Simulation summary

According to r2SCAN, an O atom (neighbours Ga at 1.84 Å (which has 4 O), Zn at 1.96 Å (4 O), In at 2.15 Å (4 O); 2.68 Å from the defect) at an O vacancy (charge +1; the missing O was bonded to 2 In and 1 Ga; nearest metals In at 1.1 Å, In at 2.4 Å, Ga at 2.9 Å, Ga at 3.3 Å and Zn at 3.7 Å) in amorphous phase of InGaZnO4 (270 K/ps quench) (remark: not checked against measurements; a learned potential made the glass; the structure isn't a minimum in HSE06; this form is never the stable one in HSE06) has an isotropic ¹⁷O hyperfine coupling of -78.0 MHz, a principal ¹⁷O hyperfine value (smallest in size) of -66.0 MHz, a principal ¹⁷O hyperfine value (middle in size) of -66.0 MHz and a principal ¹⁷O hyperfine value (largest in size) of -103 MHz.